First-principles data

DFT-r2SCAN run on monoclinic Sc2Pt2Ga3Si in No. 8 finished: heat of formation = -0.95 eV atom⁻¹